Calculated properties

- F_O in low-density a-InGaZnO₄ (4.75 g/cm³), at an O site originally bonded to Ga at 1.84 Å, Ga at 2.02 Å, In at 2.25 Å, Zn at 2.35 Å, Fermi level at the conduction band minimum, against ½F2 and ½O2: HSE06 (relaxed in HSE06) (remark: a learned potential made the glass; not checked against measurements; one site in one model; includes a lasting rearrangement of the glass) ΔEf (charge -1) 0.24 eV
- SiH2Cl adsorbed on Si-terminated CoSi2(111) precovered with 16.1 Si per nm², 1.12 nm² cell: optB88-vdW//rev-vdW-DF2 (remark: the same calculation in rev-vdW-DF2 missed its lab check on clean surfaces) formation energy referenced to gas-phase SiH₄, HCl and H₂ -1.56 eV, coverage-induced change in adsorption energy from the clean surface (positive if weaker) 0.16 eV
- CHCHCCC(ads) on NiSi(111) with Ni/Si termination: optB88-vdW//rev-vdW-DF2 (remark: the same calculation in rev-vdW-DF2 missed its lab check) formation energy ΔEf with respect to gaseous CH₄ and H₂ 7.03 eV
- oxygen vacancy (V_O) in the vicinity of the Si₂N₂O/Si(001) interface, 2.3 Å into the amorphous Si2N2O from interface 2, at a site bonded to 2 Si, Fermi level at the VBM of Si, against O2 molecules: DFT (r2SCAN) (remark: one site in one model; includes a wider rearrangement of the stack; not checked against measurements) ΔEf, charge state +2 6.99 eV, ΔEf, charge state +1 6.71 eV